Simulation summary

Within HSE06-D3(BJ)//r2SCAN+rVV10, the etch step (*O)3Si(OH) + HF(g) + H2O(g) → (*O)2SiF(OH) + *OH + H2O(g) (HF breaking the Si-O back bond, with H2O as the proton's relay) on amorphous SiO₂ surface with 1.4 free OH/nm² (at the Si that starts bonded to O at 1.62, O at 1.63, O at 1.65 and O at 1.66 Å, whose 1.66 Å bond breaks, 1.45 nm² cell) (remark: r2SCAN+rVV10 missed its lab check on barriers; one patch of a glass that a learned potential made; one site of one small amorphous model; the surface is metastable, as it has a lower form) is found to have a transition-state energy relative to the separated reactants of -0.51 eV and an energy barrier for the back reaction from the adsorbed product complex of 2.12 eV.
The reaction Ta(NMe2)5 → Ta(NMe2)4* + NMe2* (Ta(NMe2)5 = pentakis(dimethylamido)tantalum) at a full inhibitor layer of (dimethylamino)trimethylsilane (bound by SiMe3(NMe2) → SiC5H14N* + ½ H2; 2.0 per nm²) on bare W(110) (1.48 nm² cell, gas at 10 Pa) was studied in transition-state theory on r2SCAN+rVV10 (remark: not checked against measurements; the inhibitors move aside, over an unknown barrier; with estimated vibrations), where its Ea(from adsorbed state, 250 °C) in the Arrhenius rate law equals 2.65 eV, its log10 of the frequency factor for reaction of the adsorbed molecule in s⁻¹ at 250 °C equals 9.6, its log10 of the surface reaction rate constant relative to the adsorbed state, k in s⁻¹, T = 250 °C equals -15.9 and its log10 of the probability of reaction per gas-surface collision at 250 °C equals -30.6.
The reaction C(CH3)3* → H* + CH2C(CH3)2(g) (β-hydride elimination; the group's β H atom goes to a surface Si atom that is two bonds from its site) at the two atoms of one dimer (Si-C(CH3)3 and Si-H) on clean Si(001)-(2×1) apart from the reaction site (2.36 nm² cell) was studied in HSE06-D3(BJ)//r2SCAN+rVV10 (remark: not checked against measurements; a state with two lone dangling bonds may have a lower, spin-polarized form), where its activation energy Ea equals 2.11 eV, its reverse barrier height with respect to the products in their adsorbed state equals 1.20 eV and its overall barrier height, largest energy difference between any state and a later, higher one, counting desorption equals 2.11 eV.
An O atom (bonded to 2 Ga and 1 Zn; 3.01 Å from the defect) at an O vacancy (charge 0; the missing O was bonded to 3 Ga; nearest metals Ga at 1.6 Å, Ga at 1.7 Å, Ga at 2.4 Å, Ga at 2.8 Å and Zn at 3.1 Å) in a-GaZnO (Ga:Zn = 2:1) was studied in DFT (r2SCAN) (remark: such values missed their lab check; a learned potential made the glass; includes a lasting rearrangement of the glass), where its C_Q(¹⁷O) equals 5.14 MHz and its EFG tensor asymmetry equals 0.27.
Within r2SCAN+rVV10, ZrO₂ in the polar orthorhombic Pca2_1 structure doped with Sn at 3.12% of cation sites and containing uncompensated O vacancies at 1.56% of O sites (stress-free, one quasi-random Zr31SnO63 cell) is found to have a density (ρ) of 6.040 g cm⁻³ and an effective polar phonon wavenumber of 302 cm-1.
Within optB88-vdW//rev-vdW-DF2, the formation of CH₂CC* and H* from CH₂CCH* on the Mo/N-terminated β-Mo₂N(001) slab (remark: not checked against measurements; the program warned about an electronic state) is found to have a reaction energy with each species adsorbed separately of -0.10 eV.
a perovskite BaTiO₃ supercell of 8 formula units with 1 Ti replaced by Ba and 1 O removed (lowest arrangement found, stress-free, space group Cm, pseudocubic axes a ≤ b ≤ c, single domain at 0 K and fixed strain) was studied in DFT (PBEsol) (remark: the same calculation in r2SCAN+rVV10 missed its lab check; a very soft mode makes the permittivity uncertain along one axis; the cell is polar, so this may be a frozen ferroelectric's response), where its min. principal dielectric constant (static) equals 20.1, its middle eigenvalue of ε_static equals 71.9 and its largest principal static dielectric constant equals 113.
A Pd_Mg center in MgO was studied in hybrid DFT (HSE06), where its highest thermodynamically stable charge state equals 2 e and its lowest stable charge state equals -2 e.
rutile-structured TiO₂ with Ti-site Hf substitution (1 in 8 f.u.) ((101) film clamped to the lattice of RuO2, space group P-1, the ideal rutile cell's axes, single domain at 0 K and fixed strain) was studied in r2SCAN+rVV10 with PBEsol's Born charges and ε∞ (remark: this method missed its lab check; for one orientation of the dopants; undoped rutile TiO2 comes out much too soft), where its cross-plane relative permittivity εr from the D–E chord between ±1 MV/cm equals 245, its P_ind normal to the film (E = 1 MV/cm) equals 21.57 μC cm⁻² and its energy density ∫E dP on charging to 1 MV/cm along the surface normal equals 7.61 J/cm³.
Within optB86b-vdW, a stack of MoS2, WS2 and WS2 (bottom to top) in AbA CaC AcA stacking (sites lettered from the bottom, anions in capitals, strained to a common lattice) (remark: not checked against measurements) is found to have a valence band maximum with respect to the top-surface vacuum level of -5.418 eV and an energy of the conduction band bottom with the top-side vacuum level set to zero of -4.288 eV.
sodium adatom on a free-standing trigonal-prismatic (2H) WSe₂ monolayer was studied in r2SCAN+rVV10 (remark: depends on the cell's size; a carrier spreads over the cell; not checked against measurements), where its neutral defect formation energy referenced to bcc Na equals 0.24 eV.
Within r2SCAN-D4//ωB97X-D3(BJ), the gas-phase dissociative electron attachment e⁻ + PhCHO → Ph⁻ + HCO (parent molecule: benzaldehyde) (remark: not checked against measurements) is found to have a thermochemical threshold at 0 K of 3.13 eV.